Computed values

AlNbO$_4$ (space group #44), +3% biaxial strain parallel to (001); DFT-PBE; maximum first-shell bond length around aluminum: 2.001 angstrom; out-of-plane strain ε$_⊥$ for the (001) orientation: -4.689 %